Computed values

InPd3Mg2Y3 (Amm2) / r²SCAN (remark: metallic, and in good metals electrons carry most of the heat) / bulk modulus divided by modulus of rigidity 3.29 / compressional wave velocity 4.24 km/s / vt 1.97 km/s / average speed of sound 2.22 km/s / Debye temperature θD 237 K / glass limit of κ_lat 0.59 W m⁻¹ K⁻¹
W2Y2O7 (C2/m) / r2SCAN+U / second-order elastic constant C44 98.1 GPa / second-order elastic constant C55 89.5 GPa / second-order elastic constant C66 99.3 GPa / second-order elastic constant C15 9.0 GPa / second-order elastic constant C25 -5.0 GPa / second-order elastic constant C35 9.3 GPa
GaInNi2Co2Mn2 (P-4m2) / r²SCAN / second-order elastic constant C11 298 GPa / second-order elastic constant C12 52.4 GPa / second-order elastic constant C13 128 GPa / second-order elastic constant C33 222 GPa / second-order elastic constant C44 125 GPa / second-order elastic constant C66 50.7 GPa
Nb5Te8 (C2/m) / r2SCAN+rVV10 / crystallographic density Dx 7.31 g/cm³
RuTlCsO4 (I-4) / r2SCAN+rVV10 / magnetic moment per atom 0.00 Bohr magnetons per atom
LaHfTa3O11 (C2) / r²SCAN / second-order elastic constant C46 -1.5 GPa
InIrNiZr (F-43m) / r²SCAN / real part of the dielectric function at 633 nm 6.6 / imaginary part of the dielectric function at 633 nm 13
HgZn(AsO4)(OH) (Pnma) / r²SCAN / NN H–O separation 0.97 Å / NN As–O separation 1.69 Å / NN Zn–O separation 2.04 Å / NN Hg–O separation 2.10 Å
Al2GaCu2 (Pmmn) / r²SCAN / small-sphere absorption in water over the 400–700 nm range 8.3 μm²/μm³ / small-sphere absorption in water over the 700–1350 nm range 4.4 μm²/μm³
SrAlF5 (strontium pentafluoroaluminate) (P21/c) / r²SCAN / effective mass of holes in the plane normal to that direction 30 m₀
AgTlF5 (Immm) / r²SCAN / magnetic moment per atom 0.00 Bohr magnetons per atom
In5Cu2Y (Immm) / r²SCAN / G 28.4 GPa / modulus of elasticity 75.4 GPa / Poisson coefficient 0.33 / crystallographic density Dx 7.59 g/cm³ / bulk modulus (K) 71.8 GPa / universal anisotropy factor AU 0.33
HfMnO4 (P2/c) / r2SCAN + SOC / magnetocrystalline anisotropy constant 0.10 MJ/m³ / magnetic anisotropy energy (MAE) 0.040 meV per magnetic atom
PuAg2F6 (Immm) / r2SCAN+U / magnetic moment per atom 0.44 Bohr magnetons per atom
LaZr2Rh2 (I4/mmm) / r²SCAN / bare plasma frequency ωpl 3.45 eV / rms electron group velocity at EF 3.97 ×10⁵ m/s / resistivity–mean free path product (ρλ) 17.2 ×10⁻¹⁶ Ω m² / smallest intraband plasma frequency 2.75 eV / max. plasma freq. 3.75 eV / ρλ product along the best axis 14.9 ×10⁻¹⁶ Ω m²
PbBeF4 (lead tetrafluoroberyllate) (I41/amd) / r2SCAN shifted to the HSE06 gap + SOC / ordinary index no at 589 nm (E ⊥ c) 1.62 / c-axis refractive index at 589 nm 1.65; vs measured: PbBeF4 (phase not stated): refractive index = 1.62 (at 589 nm, greatest principal value)